Q: What does ωB97M-V//ωB97X-D3(BJ) give for the gas-phase dissociation Al(nPr)Cl2⁺ → Al(nPr)Cl + Cl⁺ (remark: not checked against measurements)?
A: The dissociation energy at 0 K is 8.80 eV.

Q: What does PBEsol give for Ir self-diffusion along the coincidence interface of Ir(111) with Si-terminated 3C-SiC(111) (matched at 4:3 surface cells, rotated by 30°, SiC strained by 1.9% and 1.9%) (remark: the same calculation in r2SCAN missed its lab check; an idealized interface)?
A: The total activation energy for diffusion along [-101] is 3.97 eV, the total activation energy for diffusion along [1-21] is 3.97 eV and the change in diffusion activation energy from bulk to boundary (direction of lowest activation energy) is -0.73 eV.

Task: estimate the ωB97M-V without VV10//ωB97X-D3(BJ) result for gaseous Ni(EtCp)(OH) (name: (ethylcyclopentadienyl)(hydroxo)nickel) (remark: not checked against measurements).
Answer: isotropic static electronic polarizability 15.7 Å3

Task: estimate the PBEsol + Boltzmann transport result for atomic carbon on the aluminum-terminated (111) facet of NiAl in the CsCl structure (one adatom per cell) (slab supercell with a 128 Å² surface area per side) (remark: the same calculation in r2SCAN missed its lab check on pure metals).
Answer: diffuse scattering fraction 1 - p (0 for specular scattering) 0.827, Δρ·d per surface, thick-film limit 12.94 μΩ cm nm, σd (diffuse scattering, per defect) 7.9 Å² and excess ρ·t over the clean surface for a normalized defect density of 1 nm⁻² 1.24 μΩ cm nm

Q: What does r2SCAN+rVV10 give for the etch step (*Si)3SiBr + Br2(g) → (*Si)2SiBr2 + *SiBr (Br2 breaking the Si-Si back bond) on Si(111), with one Br on each top Si atom (1.15 nm² cell)?
A: The ZPE contribution to the adsorption energy of the unreacted adsorbed state is 0.01 eV.

Task: estimate the optB88-vdW//rev-vdW-DF2 result for the CH3C(CH2)(O)C(CH2)CH2 + O → CH3C(CH2)(O)C(CH)CH2 + OH reaction with all species adsorbed on Ru(10-11) (remark: the same calculation in rev-vdW-DF2 missed its lab check).
Answer: energy barrier measured from the isolated adsorbed reactants 1.66 eV

Task: estimate the PBE0-D3(BJ)//ωB97X-D3(BJ) result for the gas-phase dissociative ionization e⁻ + AlF3(PMe3) → AlF3⁺ + PMe3 + 2 e⁻ (remark: not checked against measurements).
Answer: thermochemical threshold Eth(0 K) 15.60 eV

Task: estimate the PBEsol result for SrTiO3 (perovskite) ((001)-oriented film under -2% biaxial strain, space group I4cm, pseudocubic axes with a ≤ b, single domain, 0 K, constant strain) (remark: the same calculation in r2SCAN+rVV10 missed its lab check; the cell is polar, so this may be a frozen ferroelectric's response; r2SCAN+rVV10 missed a lab check of how strain shifts anatase's soft mode; omits the quantum motion that keeps real SrTiO3 non-polar).
Answer: out-of-plane ΔP at 1 MV/cm (softer polarity) 6.02 μC/cm² and capacitive energy density at 1 MV/cm (E ⊥ film plane, softer bias direction) 3.30 J/cm³

Q: What does r2SCAN+rVV10 give for a freestanding (100)-oriented tetragonal HfO2 (P42/nmc) thin film with a thickness of 8 cation layers (indexing cell 3.6 Å × 3.6 Å × 5.2 Å, H2O uptake of 1 per 37 Å² per side) (remark: not checked against measurements; it may have no barrier to the lower form; sensitive to the arrangement of H; only metastable)?
A: The interlayer spacing between cation layers 7 and 8 (numbered from the surface with the higher vacuum level) is 1.447 Å.

Task: estimate the PBEsol result for polar orthorhombic (Pca21) ZrO2 with Sc on 6.25% of the cation sites and compensating vacancies on 1.56% of the O sites ((111) film, +3% epitaxial strain, one Zr30Sc2O63 SQS supercell) (remark: not checked against measurements; the polar phase is strongly distorted).
Answer: mean static relative permittivity at constant strain 37.2, εzz^S (static, z along the film normal) 39.2, ⟨ε∞⟩ 5.42, static dielectric constant along the long a axis at fixed strain 23.5, strain-clamped static dielectric constant εbb 37.6 and εcc(0) at fixed strain, c being the polar axis 50.5

Task: estimate the transition-state theory with Eckart tunneling on ωB97M-V//ωB97X-D3(BJ) result for the ligand-exchange pathway from ScBr3 + SiH2Cl2 to ScBr2Cl + SiH2BrCl in the gas phase (remark: not checked against measurements).
Answer: log10 of the ratio of reaction rate to collision rate at 100 °C in the high-pressure limit -7.2, log10 of the ratio of reaction rate to collision rate at 200 °C in the high-pressure limit -6.8, log10 of the ratio of reaction rate to collision rate at 300 °C in the high-pressure limit -6.5 and log10 of the ratio of reaction rate to collision rate at 400 °C in the high-pressure limit -6.3

Q: What does r2SCAN+rVV10 give for Mg-Hf co-doped wurtzite AlN with 25% Mg and 25% Hf on the cation sites (fully relaxed, single Al24Mg12Hf12N48 SQS)?
A: The CN_eff(Al) is 3.9, the mean bond length at Al sites is 1.905 Å, the CN_eff(Mg) is 3.9, the mean bond length at Mg sites is 2.076 Å, the CN_eff(Hf) is 4.0 and the mean bond length at Hf sites is 2.052 Å.

Task: estimate the PBE0-D3(BJ) result for the gas-phase reaction GeFCl3 → GeFCl2 + Cl.
Answer: Ge-Cl bond length to the leaving ligand in the reactant 2.103 Å, total Mayer-Wiberg bond order to the leaving ligand 0.92, compliance-based force constant of the bond that breaks 289 N/m, QTAIM charge of the leaving ligand in the reactant -0.49 e and electronic dissociation energy with fragments kept at their geometries in the reactant 379 kJ/mol

Task: estimate the r2SCAN-D4//ωB97X-D3(BJ) result for the SiCl⁻ + SiH3O channel of dissociative attachment to SiCl(OSiH3) in the gas phase (remark: not checked against measurements).
Answer: thermochemical threshold Eth(0 K) 3.86 eV

Q: What does r2SCAN on r2SCAN+rVV10 geometries give for an O atom (in ClMoO2; bonded to Mo) of reacted MoO2Cl2 (split into ClMoO2 (on F, O and Zn) and Cl (on Zn)) on fluorinated wurtzite ZnO(10-10), with 11.9 F per nm² (coverage 0.75 per nm²) (remark: the surface is metastable, as it has a lower form; other products may be lower; less sure, as electrons probably drifted into a level that the hole pulls down)?
A: The Bader atomic charge q(O) in the core-hole final state, hole charge counted is -0.47 e and the adsorbate Bader electron gain in the core-hole state (overstates charge transfer) is 0.38.

Q: What does transition-state theory on optB88-vdW//r2SCAN+rVV10 give for the reaction [C4H9O3P]H* + MoF6 → [C4H9O3P]MoF5* + HF at a full inhibitor layer of butylphosphonic acid (bound by BuPO3H2 → PC4H10O3* + ½ H2; 5.6 per nm²) on clean TiN(100) surface (A = 1.78 nm², P = 10 Pa) (remark: not checked against measurements; from a constrained structure, not a true saddle; its electronic state is in doubt; the adsorbed precursor is ionized, so this holds only at about one per cell; with estimated vibrations)?
A: The activation energy of the reaction from the adsorbed state, from the local Arrhenius slope at 400 °C is 4.36 eV and the log10 of the rate constant from the adsorbed state in s⁻¹ at 400 °C is -21.9.